DFT results

An O atom (bonded to 1 In and 2 Ga at 1.83 to 2.17 Å) in non-crystalline In-Ga oxide of metal composition In:Ga = 1:1 (defect-free, quenched sample 6) was studied in r2SCAN with semicore states (remark: such values missed their lab check; a learned potential made the glass), where its oxygen-17 quadrupolar coupling C_Q equals 3.72 MHz.
Within optB88-vdW//rev-vdW-DF2, the splitting of surface-bound SiH2I2 into adsorbed SiHI2 and one hydrogen adatom on the silicon-terminated (110) face of Mo3Si precovered with 8.9 chlorine atoms per square nanometer (1.35 nm² cell) (remark: the same calculation in rev-vdW-DF2 missed its lab check on clean surfaces' barriers; it may split as it lands; the barrier may be too high, as the path starts above the reactants' lowest state; the surface itself rearranges; the layer rearranges into a higher form than its reference, and a lower one may exist) is found to have an intrinsic activation energy of the surface step, from the adsorbed reactant of 2.73 eV.
Within DFT (r2SCAN), an O atom (bonded to 3 In and 1 Zn; 3.01 Å from the defect) at an O vacancy (charge 0; the missing O was bonded to 2 In and 1 Zn; nearest metals In at 2.0 Å, In at 2.1 Å, Zn at 2.6 Å, Zn at 2.8 Å and Zn at 3.4 Å) in non-crystalline In-Zn oxide of metal composition In:Zn = 1:3 (remark: such values missed their lab check; a learned potential made the glass; it may ionize in a larger cell) is found to have an oxygen-17 quadrupolar coupling C_Q of -1.87 MHz and an electric field gradient asymmetry parameter of 0.46.
An In atom (neighbours O at 2.07, 2.12, 2.13, 2.16 and 2.34 Å; nearest metal Zn at 3.11 Å; 5.35 Å from the defect) at an O vacancy holding one H (charge 0; as H on metal; the missing O was bonded to 3 In; nearest metals In at 2.1 Å, In at 2.2 Å, In at 2.3 Å, Ga at 3.0 Å and Zn at 3.4 Å) in a-InGaZnO (In:Ga:Zn = 4:2:3) was studied in DFT (r2SCAN) (remark: a learned potential made the glass; it may ionize in a larger cell; this form is never the stable one in HSE06), where its Ns↑ − Ns↓ in the atom's PAW sphere equals 0.004 electrons, its p spin population ρp inside the atom's PAW sphere equals 0.000 electrons and its d-projected spin population within the atomic PAW sphere equals 0.001 electrons.
Within HISS, Cu substituting for B in c-BN (M$_{tot}$ = 3 μ_B at q = +1, M$_{tot}$ = 2 μ_B at q = 0) (remark: this method missed its lab check) is found to have a (+/0) CTL above the VBM of 0.92 eV and a (+/0) CTL below the CBM of 5.74 eV.
Within RPBE//rev-vdW-DF2, the reaction Ir(EtCp)(CO)2* → Ir(cyclo[C(CHCH3)CHCHCHCH])(CO)2* + H* on Ir(111) (remark: an adsorbate's ring lies on the surface, and has nearly left its metal) is found to have an intrinsic activation energy of the surface step, from the adsorbed reactant of 0.62 eV.
Within r2SCAN+rVV10//rev-vdW-DF2, splitting of chemisorbed SiH2Br into adsorbed SiH2 and a bromine adatom on Si-terminated Mo5Si3(110) (remark: the same calculation in rev-vdW-DF2 missed its lab check) is found to have an intrinsic activation energy of the surface step, from the adsorbed reactant of 0.79 eV.
Within HSE06 ΔSCF on r2SCAN geometries, an O atom (of a hydroxyl; neighbours Ga at 1.86 Å (which has 5 O), Ga at 1.96 Å (6 O); H at 1.014 Å; 1.01 Å from the defect) at an O vacancy holding two H (charge +2; as one H on metal and a hydroxyl; the missing O was bonded to 1 In and 2 Ga; nearest metals Ga at 1.8 Å, Ga at 2.0 Å, In at 2.6 Å, In at 3.3 Å and In at 3.3 Å) in amorphous In-Ga oxide (In:Ga = 2:1) (remark: a learned potential made the glass; includes a lasting rearrangement of the glass; without the cell's charged background, about 0.2 eV higher per unit of positive charge) is found to have an O 1s binding energy relative to the average for oxygen in the defect-free film of 1.28 eV.
Within hybrid DFT (HSE06), near-interfacial V_O defect with one S atom added, a-SiO2 on a-InGaZnO4 (6.4 Å into the amorphous InGaZnO4 from interface 1) (remark: one site in one model; shallow levels aren't counted; the passivant doesn't stay bonded at the defect; includes a wider rearrangement of the stack; a more oxidized form may be more stable) is found to have a stable charge state at the a-InGaZnO4 VBM of 6 e and a most stable charge state when EF lies at the CBM of a-InGaZnO4 of 0.00 e.
the aqueous cleavage of the Ge-Ge bond of Ge(GeH3)3-GeH3 (a cluster model of germanium) by water (helped by H3PO4) (3 further explicit waters, etchant at 1 mol/L, direct path with no adduct) was studied in ωB97M-V/SMD//B3LYP-D4 (remark: this method missed its lab check), where its ΔG of the reactant complex vs. separated reactants (25 °C) equals 27.4 kJ mol⁻¹, its Gibbs energy at 25 °C of transition state 1 (Ge–O formation with Ge–Ge scission) with respect to the infinitely separated reactants equals 176.7 kJ mol⁻¹ and its Gibbs free energy of the intermediate (bond cleaved, new group on the central atom) relative to the separated reactants at 25 °C equals 172.2 kJ mol⁻¹.
wurtzite AlN with Mg on 16.7% of the cation sites and Zr on 16.7% of the cation sites ((0001) film at +2% biaxial strain, one quasi-random Al32Mg8Zr8N48 cell, lowest unconstrained path found for polarization reversal in 48 formula units) was studied in r2SCAN+rVV10, where its transition-state volume per cation equals 23.24 Å3, its (c/a)_TS equals 1.483 and its theoretical band gap Eg (at the transition state) equals 2.3 eV.
CoAl (Pm-3m) (in uniaxial strain normal to (100), lateral lattice held) was studied in DFT (r2SCAN) (remark: run without spin, though a magnetic state lies lower at the highest stress), where its true stress at 1.2% elongation equals 3.88 GPa, its true stress at 3% elongation equals 8.79 GPa, its true stress at 6% elongation equals 15.4 GPa, its true stress at 9% elongation equals 20.4 GPa, its true stress at 12% elongation equals 24.5 GPa and its true stress at 15% elongation equals 27.7 GPa.
A C atom (in C4H10AlO; bonded to 3 H and C; one of 2 alike) of the adsorbed product of the step O-H* + AlMe2(OiPr) → O-AlMe(OiPr)* + CH4 on hydroxylated hexagonal (wurtzite) ZnO(10-10) with terminal OH at 3.0, bridging OH at 3.0 and H2O at 3.0 per nm² (coverage 0.75 per nm²) was studied in HSE06 ΔSCF on r2SCAN+rVV10 geometries (remark: its lab check passed, but had no case like this; the product may have lower forms), where its C 1s BE (vs. E_vac of the adsorbate-free surface, one-point calibration to experiment) equals 289.41 eV.
Ta at the fcc Cu Σ7(111) twist grain boundary (one solute atom per 1.16 nm²) was studied in DFT (r2SCAN) (remark: not checked against measurements), where its solute energy at the fracture surface, left in place after cleavage, relative to substitutional solution in bulk Cu (negative = segregates) equals 0.38 eV.
an added fluorine atom in amorphous Ru37Ta37N26 (mean over cells, without zero-point energy) was studied in RPBE on rescaled r2SCAN geometries (remark: not checked against measurements; a most stable site has a host atom moved to another place, and a lower one may have been missed; for H in metallic glasses such barriers are mostly above the measured ones; a learned potential made the glass), where its diffusion barrier equals 2.70 eV.
Within hybrid DFT (HSE06), Fe_{Ti} in anatase (titania) (net spin 4 μB at charge +2 and 3 μB at charge +1) (remark: the same atoms are lower as another defect; the spin is unsure; the carrier changes its orbital on the way; such barriers missed their lab check, and real ones can be far lower) is found to have a Marcus-theory energy barrier to electron capture, initial charge +2 of 0.78 eV.
Within transition-state theory with Eckart tunneling on PBE0-D3(BJ)//ωB97X-D3(BJ), gas-phase silyl group transfer between CuI and Si2Cl6 producing Cu(SiCl3) and SiCl3I (remark: not checked against measurements) is found to have a log10 k_HPL at 100 °C (k in cm³/molecule/s) of -15.8, a log10 k_HPL at 200 °C (k in cm³/molecule/s) of -15.6, a log10 k_HPL at 300 °C (k in cm³/molecule/s) of -15.4 and a log10 k_HPL at 400 °C (k in cm³/molecule/s) of -15.2.
Within ωB97X-D3(BJ), the gas-phase protolysis TiCpCl3 + HBr → TiCpBrCl2 + HCl is found to have a r(Ti–Cl) of the reacting bond in the first reactant of 2.21 Å, a Ti-Cl Mayer BO (reacting bond, reactant 1) of 1.14, a Hirshfeld atomic charge on titanium in reactant 1 of 0.35 e, a reacting H-Br bond distance in reactant 2 of 1.42 Å and a Mayer bond order in reactant 2 of the H–Br bond involved in the reaction of 0.99.
A C atom (in C6H17HfN2O; bonded to 3 H and N; one of 2 alike) of the adsorbed product of the step O-Hf(NEtMe)3* + H2O → O-Hf(NEtMe)2(OH)* + HNEtMe (earlier: Hf(NEtMe)4 binds at O-H and loses NEtMe as HNEtMe) on hydroxylated m-HfO2(-111) with terminal and bridging OH coverages of 2.3 and 2.3 nm⁻² (coverage 0.76 per nm²) was studied in r2SCAN ΔSCF on r2SCAN+rVV10 geometries (remark: not checked against measurements; the product may have lower forms), where its C 1s binding-energy shift relative to gas-phase Hf(NEtMe)4 (C bonded to 3 H and N), averaged over 4 atoms of this kind equals -0.03 eV, its initial-state contribution to the C 1s core-level binding-energy shift relative to C bonded to 3 H and N in gaseous Hf(NEtMe)4, averaged over 4 such atoms equals 0.56 eV and its ΔBE_final(C 1s) vs. gas-phase TEMAHf, C with 3 H and N neighbours, mean over 4 such atoms equals -0.59 eV.
Within HSE06-D3(BJ)//r2SCAN+rVV10, the etch reaction CaF2(s) + C2H6(g) → CaF(C2H5)(g) + HF(g) of bulk solid CaF2 (Fm-3m) (remark: only r2SCAN+rVV10 has a lab check's verdict) is found to have an overall reaction energy per removed atom of 7.39 eV.
interstitial C near the SiO2 interfaces with the +c and −c polar faces of 4H-SiC (interface model 3) (1.5 Å into the 4H-SiC from interface 1, the Si face, (0001), of 4H-SiC against SiO2, bonded to 2 C + 1 Si at charge +2, bonded to 1 C + 3 Si at charge -2) was studied in hybrid DFT (HSE06) (remark: one site in one model; its depth differs with its charge; this method missed its lab check), where its thermodynamic transition level ε(0/-1) relative to the 4H-SiC valence band maximum equals 2.44 eV, its depth of the 0/-1 charge transition level below the conduction band edge of 4H-SiC equals 0.69 eV, its Fermi level above the amorphous SiO2 VBM at which charge states 0 and -1 have equal formation energy equals 4.94 eV, its separation between the amorphous SiO2 conduction-band edge and the 0/-1 trap level, EC − Et equals 2.53 eV, its thermodynamic transition level ε(-1/-2) relative to the 4H-SiC valence band maximum equals 3.06 eV and its depth of the -1/-2 charge transition level below the conduction band edge of 4H-SiC equals 0.07 eV.
Within ωB97M-V/SMD//B3LYP-D4, HF2⁻-induced splitting of GaCl2(H2O)-OGa(OH)2(H2O) (Ga2O3 model cluster) at its Ga–O bond under aqueous conditions (3 further explicit waters, etchant at 1 mol/L, a path on which the metal first binds the new group) (remark: this method missed its lab check; the change with temperature is unreliable; another path, with a much lower barrier, may be taken instead; the metal has fewer neighbors than in many solids, so may react far more easily than its film; the metal may hold too few waters; ωB97M-V's barriers on metals are below measured ones; forms with a further bridge, which can be much lower, were left out) is found to have a largest free energy barrier at 80 °C measured from the reactants or any preceding minimum of 30.7 kJ mol⁻¹ and a lg(k/s⁻¹) per bond from Eyring theory at 80 °C and c(etchant) = 1 mol/L of 8.3.
Pd2Si (palladium silicide) (#189) (Fe2P-type structure, in tension along [10-10], other stresses relaxed) was studied in DFT (r2SCAN) (remark: past the first instability in r2SCAN), where its lateral strain ε_lat parallel to [-12-10] at 35% axial extension equals -2.0 %, its lateral strain ε_lat parallel to [-12-10] at 37.5% axial extension equals -2.4 %, its lateral strain ε_lat parallel to [-12-10] at 40% axial extension equals -2.8 %, its lateral strain ε_lat parallel to [-12-10] at 42.5% axial extension equals -3.0 %, its lateral strain ε_lat parallel to [-12-10] at 45% axial extension equals -3.2 % and its lateral strain ε_lat parallel to [-12-10] at 47.5% axial extension equals -3.3 %.
Within r2SCAN+rVV10, hafnium- and carbon-doped cubic rocksalt Al0.67Sc0.33N (4.17% of cation sites and 4.17% of anion sites, respectively) (stress-free, one quasi-random Al30Sc16Hf2C2N46 cell) is found to have a crystal volume per cation-sublattice site of 19.16 Å3.